Calculated properties

We ran MACE-MPA-0 (machine-learned potential) on CuPdV2 (No. 123) and found that its bulk modulus is 166 GPa.

When MgLuNO (Pmma) is calculated with MACE-MPA-0 (machine-learned potential), the bulk modulus is 129 GPa.

When Ga3InSb4 (No. 121) is calculated with PBEsol, the bulk modulus is 49 GPa.

We ran PBEsol on MnAuPt6 (No. 225) (remark: not the ground state) and found that its bulk modulus is 247 GPa.

We ran PBEsol on WSc2Ba3O9 (No. 164) and found that its bulk modulus is 144 GPa.

We ran HSE06 on MnZr2B4 (No. 71) (remark: doubtful) and found that its bulk modulus is 177 GPa.

When Rb2AsPS4 (No. 1) is calculated with LDA, the bulk modulus is 17 GPa.

We ran PBEsol on In2SnAu (No. 6) and found that its bulk modulus is 60 GPa.

When Cu2Sc2Ba3O5Se2 (No. 139) is calculated with SevenNet-0 (machine-learned potential) (remark: doubtful: the cell is unstable against strain in DFT), the bulk modulus is 72 GPa.

When AuNa3I2 (No. 139) is calculated with HSE06, the bulk modulus is 16 GPa.

We ran GFN1-xTB (tight binding) on Mo2TiZrS8 (No. 8) (remark: doubtful: it relaxed to a cell whose proportions differ from the given one's by over 8%) and found that its bulk modulus is 49 GPa.

When Ba2CN2I2 (No. 12) is calculated with PET-OMAD-S (machine-learned potential), the bulk modulus is 29 GPa.

When Sn2TiZr5 (No. 139) is calculated with PBEsol, the bulk modulus is 110 GPa.

We ran HSE06 on CdAuNi2 (No. 123) and found that its bulk modulus is 145 GPa.

We ran BEEF-vdW on Pd4PtNiMg6 (No. 139) and found that its bulk modulus is 91 GPa.

We ran PBEsol on AuNbTa2 (No. 123) and found that its bulk modulus is 205 GPa.

When MgBaF2 (No. 166) is calculated with PBEsol, the bulk modulus is 44 GPa.

We ran HSE06 on ZnCsAs (No. 187) and found that its bulk modulus is 35 GPa.

We ran PET-OMat-S (machine-learned potential) on AlNi3Ti2 (No. 123) and found that its bulk modulus is 152 GPa.

We ran PBEsol on Na2ZnSnSe2S2 (C2) and found that its bulk modulus is 28 GPa.

When Sn4S7Se (No. 160) is calculated with PBEsol, the bulk modulus is 40 GPa.

When Sn2CdMgP4 (No. 82) is calculated with PET-OMat-S (machine-learned potential), the bulk modulus is 55 GPa.

When AuLaSb (No. 156) is calculated with PET-MAD-S 1.6 (machine-learned potential), the bulk modulus is 59 GPa.

When SnCd2SiAs4 (No. 121) is calculated with MACE-MPA-0 (machine-learned potential), the bulk modulus is 54 GPa.